DFT results

Task: estimate the PBEsol with the coupling to phonons result for YRhGa [Pnma, no. 62].
Answer: Sommerfeld coefficient 6.83 mJ/(mol K²)

Task: estimate the r2SCAN result for Li3Cu4Al2 [P-3m1, no. 164].
Answer: current spin polarisation (positive for majority spin) 0.00 %, lowest Drude plasma frequency in any crystal direction 6.45 eV, ħω_p (largest principal component) 8.01 eV, product of bulk resistivity and electron mean free path 8.8 10⁻¹⁶ Ω m², minimum ρλ over the transport axes 7.9 10⁻¹⁶ Ω m² and highest ρλ among the transport axes 11.7 10⁻¹⁶ Ω m²